Simulation summary

HSE run on As2Ga5InP4 (space group Pm, no. 6), Te_As (next to 2 Ga and 2 In), 1 in 4 finished: calculated gap between the highest occupied and lowest unoccupied levels = 0.000 eV
GGA-PBEsol run on BeCsF3 (space group P2_12_12_1, no. 19), (1 0 0)-oriented surface, 7.2 Å film finished: mean nearest-neighbour distance = 1.796 Å, separation of the film's two opposite outermost atomic planes = 5.045 Å, shortest interatomic distance d_min = 1.475 Å
r²SCAN run on IrPtZnZr (space group I-4m2, no. 119) finished: V/N = 15.9 Å³ per atom
GGA-PBEsol run on Nb2Co3Cu (space group R-3m), neutral Co vacancy, 24-atom cell, from the pure elements finished: formation enthalpy = 2.07 eV